DFT results

Mg$_{2}$HfZrTi$_{2}$O$_{10}$ (Cm) was studied in r²SCANh (remark: doubtful: it includes the strain energy of another functional's geometry), where its formation energy referenced to the Amm2 phases of MgZrTiO$_{5}$ and MgHfTiO$_{5}$ equals 0.082 meV per atom.